{"compound": "amorphous Si3N4 with 4.3 F and 4.3 NH per nm²", "system": "etch step ClF3(g) → ClF2 (on a further N) + F (on the site's own Si), with none of the surface's bonds parted (the first reaction of ClF3 near the Si-N back bond of (*N)SiF3; once the site has reacted with 2 HF), at a site with one Si that starts bonded to F at 1.57, F at 1.58, F at 1.58 and N at 1.67 Å, 1.16 nm² cell", "method": "HSE06-D3(BJ)//r2SCAN+rVV10", "remark": "r2SCAN+rVV10 missed its lab check on barriers; another bond may react more easily; its edge-sharing tetrahedra may be unusually reactive; one patch of a glass that a learned potential made; one site of one small amorphous model; the surface is metastable, as it has a lower form", "intrinsic activation barrier (referenced to the adsorbed reactants) [eV]": 0.06, "transition state energy ETS referenced to the free reactants [eV]": -0.77}
{"compound": "SiO₂ (amorphous, OH coverage 4.1 nm⁻²)", "system": "reaction O-H* + SiH3Cl → O-SiH3* + HCl (first ligand exchange), 1.45 nm² cell", "method": "r2SCAN+rVV10", "remark": "this method missed its lab check on barriers; one patch of a glass that a learned potential made", "transition-state energy above the adsorbed reactants [eV]": 0.95, "transition state energy ETS referenced to the non-interacting reactants [eV]": 0.40, "reverse energy barrier from the product state before desorption [eV]": 0.95, "overall kinetic barrier (largest E_later − E_earlier over all pairs of states, counting desorption) [eV]": 0.95}
{"compound": "Cl-terminated Si(100)-(2×1), one Cl per dimer atom", "system": "etch step (*Ge)2(*SiCl)SiCl + Cl(g) → (*Ge)(*SiCl)SiCl2 + *Ge• (Cl• breaking the Si-Ge back bond, from the Si side; Ge in place of two of the site's Si neighbours), 1.18 nm² cell", "method": "RPBE//r2SCAN+rVV10", "remark": "r2SCAN+rVV10 missed its lab check on barriers; semilocal DFT tends to lower or remove radicals' barriers; the saddle covers only part of the step; the saddle may be that of another motion", "ΔE‡ relative to the adsorbed state [eV]": 0.22, "overall energy barrier (largest energy rise from any state to any later state) [eV]": 0.22}
{"compound": "ZrSiO₄ with an amorphous structure", "system": "reaction Zr-O + NH3 → Zr-NH2 + H-O of one molecule with one Zr-O bond, at one 2.19 Å bond picked as typical, with the attacked Zr bonded to 7 O, and the leaving O to 1 Si and 2 Zr at angles of 102° and 105° to the bond", "method": "r2SCAN on r2SCAN+rVV10 geometries", "remark": "barely checked against measurements; a learned potential made the glass; other bonds change too; probably about 0.2 eV too low, to judge by coupled cluster on molecules; the search is unsure in glasses with a metal; includes the molecule's move from another atom, where it may react more easily; leaves out any barrier to the bond's final parting", "transition-state energy above the molecule's lowest state beside the bond [eV]": 1.59}
{"compound": "+1.5% in-plane-strained GaN(10-10) with no spectator adsorbates", "system": "reaction NH3(g) + CH3* → NH2* + CH4(g) (exchange with a surface group; the molecule's H atom bonds to the surface group's C atom, and the rest of the molecule stays on the surface) at a surface Ga atom, a neighbouring N bears H, 1.35 nm² cell", "method": "RPBE//r2SCAN+rVV10", "remark": "not checked against measurements", "transition-state energy relative to the adsorbed state [eV]": 1.59, "relative energy of the transition state (zero = separated reactants) [eV]": 0.63, "energy barrier of the reverse surface reaction, from adsorbed products [eV]": 0.37}
{"compound": "otherwise H-covered InN(0001)", "system": "reaction InCH3(g) + NH2* → NH(InH(CH3))* (insertion in a surface bond) at a surface In atom, H on three top atoms in four, a neighbouring In bears H, 1.30 nm² cell", "method": "rev-vdW-DF2//r2SCAN+rVV10", "remark": "not checked against measurements; a higher saddle may lie on the way; the path was followed in a higher electronic state; the surface rearranged as it relaxed", "transition-state energy relative to the adsorbed state [eV]": 2.15, "relative energy of the transition state (zero = separated reactants) [eV]": -0.08, "backward reaction barrier [eV]": 0.57}
{"compound": "(111) surface of germanium with every outermost atom terminated by a single hydrogen atom", "system": "etch step (*Ge)Ge(OH)3 + H2O(g) → *GeH + Ge(OH)4(g) (H2O breaking the last Ge-Ge back bond), 1.25 nm² cell", "method": "r2SCAN+rVV10", "remark": "this method missed its lab check on barriers", "intrinsic activation barrier (referenced to the adsorbed reactants) [eV]": 1.78, "transition state energy ETS referenced to the free reactants [eV]": 1.25, "backward activation energy Ea,b (adsorbed products as reference) [eV]": 1.15}
{"compound": "SnF₄ surface with (001) orientation", "system": "ligand transfer F* + SiCl3(CH3) → Cl* + SiFCl2(CH3), which hands Cl to a top Sn atom (originally bonded to 6 F), 1.65 nm² cell", "method": "RPBE//r2SCAN+rVV10", "remark": "r2SCAN+rVV10 missed its lab check on barriers", "ΔE‡ relative to the adsorbed state [eV]": 1.11, "apparent activation barrier relative to the separated reactants [eV]": 1.56, "transition-state energy relative to the adsorbed products [eV]": 1.98, "overall barrier height with desorption, max(Ej − Ei) for state j after state i [eV]": 1.56}